First-principles data

Task: estimate the HSE06 result for RhCoZr$_{2}$As$_{2}$ (Pm).
Answer: calculated minimum vertical gap between the valence and conduction bands 1.57 eV and calculated band-gap energy (incl. SOC) 1.39 eV